DFT results

Calculations on the reaction C5H13O2Si* + H2O → C5H14O3Si + H* at a full inhibitor layer of trimethoxy(propyl)silane (bound by Si(nPr)(OMe)3 + H* → SiC5H13O2* + CH4O; 1.8 per nm²) on O-terminated TiN(111) with 1 ML O on the sites of the next N layer and H on 1/3 of the O atoms (in-plane cell area 1.62 nm²) with r²SCAN+rVV10 (remark: this method missed its lab check on layers' densities and losses; other bonds change too) yield an activation barrier (from the adsorbed state) of 2.61 eV, a transition-state energy (relative to the separated reactants) of 1.92 eV, a reaction energy (from the separated reactants to the adsorbed products) of -0.12 eV, a reaction energy (from the separated reactants to the separated products) of 1.25 eV and a desorption energy of the gaseous product of 1.37 eV.